DFT results

r2SCAN meta-GGA predicts that CuV4S8 [F-43m] has an ε2 at 3 eV excluding the intraband (Drude) term of 8.5 and an ε2 at 5 eV excluding the intraband (Drude) term of 8.2.
r2SCAN+U+rVV10 predicts that Fe2(TeO3)Cl2 [P2_1/m] has a mh* (DOS) of 11 m0, an effective density of states in the valence band at 300 K of 9.2e+20 per cm³ and a separation of the two highest valence bands in the VBM spin channel of 0.00 eV.